Computed values

ZrC (Fm-3m), in shear on (111) along [11-2], other stresses relaxed | r²SCAN | stiffness of the softest long-wavelength acoustic mode at a shear strain of 14%: 107.6 GPa